Computed values

Formula, Space group, Method, Result, measured
triclinic Sn17Te7S24Cl20, "P1, #1", r2SCAN+rVV10, ρ 3.82 g cm⁻³; ΔE vs. competing phases 28 meV/atom; cohesion energy 3.28 eV per atom, -
monoclinic calcium metavanadate (CaV2O6), "C2/c, #15", r2SCAN+U, ρ 2.75 g cm⁻³; ΔE vs. competing phases 9 meV/atom, -
rhombohedral GaSiAsSe, "R3m, #160", r2SCAN+rVV10, ρ 4.41 g cm⁻³; ΔE vs. competing phases 33 meV/atom; cohesion energy 3.78 eV per atom, -
tetragonal ZnBe3Te4, "I-42m, #121", r2SCAN, ρ 5.21 g cm⁻³; cohesion energy 3.22 eV per atom, -
BaYInWO6, R3m, r2SCAN, ρ 7.03 g cm⁻³; ΔE vs. competing phases 122 meV/atom; cohesion energy 6.09 eV per atom, -
monoclinic Bi2CoMnO6, "P2_1/c, #14", r2SCAN+U, ρ 8.82 g cm⁻³; ΔE vs. competing phases 29 meV/atom, -
hexagonal BaWSiN4, "P6_3, #173", r2SCAN, ρ 5.84 g cm⁻³; ΔE vs. competing phases -86 meV/atom; cohesion energy 5.95 eV per atom, -
MnSiN2, Pmc21, r2SCAN, ρ 4.36 g cm⁻³; ΔE vs. competing phases 44 meV/atom; cohesion energy 5.37 eV per atom, "MnSiN2 (β-NaFeO2 type, Pna21): density 4.22 g/cm³ (directly measured, not X-ray)"